First-principles data

| compound | symmetry | case | theory | remark | result |
|---|---|---|---|---|---|
| LiAl₃ | No. 221 | rearranged configuration of N initially on the Al site | RPBE | not checked against measurements; a host atom left its site as it relaxed; may not be converged with the cell's size | formation energy relative to that of N's most stable site (extreme Al-rich limit, where a native defect costs no energy) 0.70 eV; formation energy relative to that of N's most stable site (extreme Li-rich limit, where a native defect costs no energy) 0.59 eV; formation energy relative to that of N's most stable site (chemical potentials midway between their two extremes) 0.64 eV |
| Al6Re | Cmcm | interstitial N next to a vacancy of Al, vacancy on the 8f Al site, in a hole beside the vacant site | RPBE | not checked against measurements; only metastable, as the same atoms are lower as a pair | formation energy relative to that of N's most stable site (extreme Al-rich limit, where a native defect costs no energy) 1.71 eV; formation energy relative to that of N's most stable site (extreme Re-rich limit, where a native defect costs no energy) 1.13 eV; formation energy relative to that of N's most stable site (chemical potentials midway between their two extremes) 1.34 eV |
| copper (Cu) | No. 225 | N–vacancy defect pair (Nᵢ–Va_Cu) | DFT-r2SCAN | not checked against measurements | formation energy relative to that of N's most stable site 0.82 eV |
| CaAl₂ | No. 227 | N–vacancy defect pair (Nᵢ–Va_Al), in a hole beside the vacant site | DFT-PBEsol | not checked against measurements | formation energy relative to that of N's most stable site (extreme Al-rich limit, where a native defect costs no energy) 1.53 eV; formation energy relative to that of N's most stable site (extreme Ca-rich limit, where a native defect costs no energy) 0.53 eV; formation energy relative to that of N's most stable site (chemical potentials midway between their two extremes) 1.03 eV |
| MoAl₅ | No. 167 | N–vacancy defect pair (Nᵢ–Va_Al), V_Al on the 18e site | DFT-r2SCAN | not checked against measurements; probably only metastable against splitting into two defects | formation energy relative to that of N's most stable site (extreme Al-rich limit, where a native defect costs no energy) 1.54 eV; formation energy relative to that of N's most stable site (extreme Mo-rich limit, where a native defect costs no energy) 0.99 eV; formation energy relative to that of N's most stable site (chemical potentials midway between their two extremes) 1.27 eV |